DFT results

r2SCAN+D3(BJ) predicts that ZrSe$_{5}$ in Cmcm has a cell parameter a of 3.704 angstrom, a lattice parameter b of 13.77 angstrom, a unit-cell edge length c of 12.34 angstrom, a theoretical density of 5.133 g/cm³, a mean nearest-neighbour (NN) spacing of 2.542 angstrom and an average interlayer distance d of 6.883 angstrom.